DFT results

CaInAlF6 (space group P312); HSE06 hybrid DFT; electronic dielectric constant: 2.23; RI: 1.49; birefringence magnitude: 0.009; sub-gap reflectivity R: 0.039; electronic polarizability αe: 10.5 Å³ per formula unit